CaSnN2 (R-3m), (10-10) surface, 9.5 Å film | r²SCAN | ionization potential 4.74 eV
BiSBr (P2$_1$/m), atomically thin sheet, thickness of 5 layers | r2SCAN+D3(BJ) | ionization potential 6.59 eV
BeGeN$_2$, (110) surface slab, ca. 7 Å thick, in the ordered crystal's own setting, outermost Be sites occupied by Mg | PBEsol | ionization potential 4.45 eV
(0 1 0)-oriented KNaTl$_2$O$_2$ surface (Cm), film thickness 3.5 Å | SOGGA | ionization potential 3.29 eV
barite (BaSO$_4$), (0 0 1) face, film thickness 3.6 Å | r2SCAN+D3(BJ) | ionization potential 6.69 eV
(11-20)-oriented CaLaAsSe surface (R3m), film thickness 12.8 Å | HISS | ionization potential 4.32 eV
Cd2Zn3STe4 (R3m), (11-20) surface, 4.3 Å film | r2SCAN+rVV10 | ionization potential 5.79 eV
(1 1 0)-oriented In$_2$SeS surface (Pmn2$_1$), film thickness 7.6 Å | HSE12 | ionization potential 6.17 eV
(11-20)-oriented Cd$_2$Zn$_2$S$_3$Te surface (R3m), film thickness 4.0 Å | N12-SX | ionization potential 6.32 eV
(0 0 1)-oriented NaBH$_4$ surface (P4$_2$/nmc), film thickness 11.6 Å | TPSS | ionization potential 7.07 eV
(0 1 0)-oriented CsAsH$_2$ surface (Cm), film thickness 11.9 Å | PBEsol | ionization potential 3.49 eV
MnBr2 (P63mc), sheet, 3 layers | LDA | ionization potential 5.98 eV
(1 1 0)-oriented Pb$_4$SnSeTe$_4$ surface (I4mm), film thickness 6.4 Å | HSE06 | ionization potential 4.50 eV
(1 1 0)-oriented PdAsO$_4$ surface (I4$_1$md), film thickness 9.2 Å | HSEsol | ionization potential 8.09 eV
YLF (LiYF$_4$), (0 0 1) face, film thickness 10.7 Å | r2SCAN+rVV10 | ionization potential 9.22 eV
Mo$_3$S$_3$SeTe$_2$ (Cm), atomically thin sheet, layer number N = 1 | r2SCAN+D3(BJ) (remark: doubtful) | ionization potential 5.02 eV
HfNb2TiO8 (Cmm2), (010) surface, 10.1 Å film | HSE06 (remark: doubtful) | ionization potential 3.97 eV
(0 1 0)-oriented CuBSSe surface (Cc), film thickness 3.6 Å | HISS | ionization potential 6.71 eV
InGaS$_2$Se (Cmc2$_1$), atomically thin sheet, thickness of 2 layers | r2SCAN+D3(BJ) | ionization potential 6.72 eV
(11-20)-oriented Pb$_2$CdSnSe$_4$ surface (R3m), film thickness 6.3 Å | r²SCAN | ionization potential 4.68 eV
(0 1 0)-oriented RbGaP surface (C2/m), film thickness 7.9 Å | r²SCAN | ionization potential 2.47 eV
W$_2$S$_3$Se (Cm), atomically thin sheet, thickness of 2 layers | r2SCAN+rVV10 (remark: doubtful) | ionization potential 5.78 eV
(0 1 0)-oriented Pb$_5$STe$_4$ surface (C2/m), film thickness 4.5 Å | r²SCAN | ionization potential 4.73 eV
(0 1 0)-oriented Ca$_2$MgWN$_4$ surface (Pmn2$_1$), film thickness 12.8 Å | r²SCAN | ionization potential 3.11 eV